Within r2SCAN meta-GGA, PON [P2<sub>1</sub>2<sub>1</sub>2<sub>1</sub>, #19] is found to have a density of 2.77 g/cm³, an energy above competing phases of 17 meV/atom and a cohesive energy of 4.94 eV/atom.
Within r2SCAN meta-GGA, Ge<sub>3</sub>VO<sub>8</sub> [Pmmm, #47] is found to have a density of 5.83 g/cm³, an energy above competing phases of 11 meV/atom and a cohesive energy of 5.27 eV/atom.
Rb2SiBrF5 [P4/nmm] was studied in r2SCAN+rVV10, where its density equals 3.36 g/cm³ and its cohesive energy equals 4.47 eV/atom.
Within r2SCAN+rVV10, the nickel chromium oxide NiCrO<sub>3</sub> [P2<sub>1</sub>/c, #14] is found to have a density of 5.69 g/cm³, an energy above competing phases of 21 meV/atom, a cohesive energy of 5.25 eV/atom and a states at Fermi level of 0.21 per eV per atom.
Within r2SCAN+rVV10, ReBrCl<sub>3</sub> [Immm, #71] is found to have a density of 5.22 g/cm³, an energy above competing phases of 4 meV/atom and a cohesive energy of 3.45 eV/atom.
Within DFT (PBEsol), the tantalum aluminum carbide Ta<sub>4</sub>AlC<sub>3</sub> [P6<sub>3</sub>/mmc, #194] is found to have a density of 12.95 g/cm³ and a states at Fermi level of 0.34 per eV per atom. Experiment gives it a density of 13.2 g/cm³ (β, 413 MAX phase).
Within r2SCAN meta-GGA, the lithium titanium oxide Li<sub>4</sub>TiO<sub>4</sub> [Cmcm, #63] is found to have a density of 2.61 g/cm³, an energy above competing phases of -5 meV/atom and a cohesive energy of 5.07 eV/atom.
Fe<sub>5</sub>CoSn<sub>2</sub> intermetallic [Amm2, #38] was studied in DFT (PBE), where its density equals 8.62 g/cm³, its energy above competing phases equals 80 meV/atom, its cohesive energy equals 4.43 eV/atom and its states at Fermi level equals 0.81 per eV per atom.
SrLaFeTiO<sub>6</sub> [F-43m, #216] was studied in r2SCAN+U, where its density equals 5.87 g/cm³ and its energy above competing phases equals 43 meV/atom.
Within DFT (PBE), the cesium oxide Cs<sub>2</sub>O [Pnnm, #58] is found to have a density of 4.33 g/cm³, an energy above competing phases of 66 meV/atom and a cohesive energy of 2.43 eV/atom. In experiments on Cs2O (R-3m), the cohesive energy is 173 kcal/mol (atomization energy per formula unit). In experiments on Cs2O (hexagonal, R-3m), the density is 4.65 g/cm³ (298 K).
Ru<sub>2</sub>MnIn intermetallic [Fm-3m, #225] was studied in r2SCAN meta-GGA, where its density equals 10.36 g/cm³, its energy above competing phases equals 106 meV/atom, its cohesive energy equals 4.59 eV/atom and its states at Fermi level equals 0.66 per eV per atom.
LaPd<sub>3</sub>Al<sub>2</sub> intermetallic [P6/mmm, #191] was studied in r2SCAN meta-GGA, where its density equals 7.75 g/cm³, its energy above competing phases equals 15 meV/atom, its cohesive energy equals 4.80 eV/atom and its states at Fermi level equals 0.50 per eV per atom.